First-principles data

According to PBEsol ΔSCF on r2SCAN geometries, Ag in an interstitial position in monoclinic HfO2 (charge +1, atom: Hf with 7 O at 2.07 to 2.24 Å and 1 Ag at 2.65 Å, 2.6 Å from the defect) (remark: such values missed their lab check, which had only other elements; the frozen core may make Hf's shifts 10 to 20% too large) has a core-level Hf 4f binding-energy shift (relative to the perfect crystal) of 0.25 eV. At the LAK ΔSCF on r2SCAN geometries level, a Hf atom (bonded to 7 O at 2.04 to 2.25 Å; 3.4 Å into the amorphous HfO2 from the electrode's outer plane) in a stack of TiN(001)–amorphous HfO2–TiN(001) junction with O added at an areal density of 5.2 nm⁻² (remark: atoms' shifts narrowly missed their lab check; one small model of the interface; the stack has a lower, rebuilt form; the shift's zero is unsure by a few tenths of an eV; the frozen core made Hf's shifts 21% too large in test molecules) shows a core-level Hf 4f binding-energy shift (relative to the mean line 3 to 5.5 Å from the metal in the amorphous HfO2) of -0.06 eV.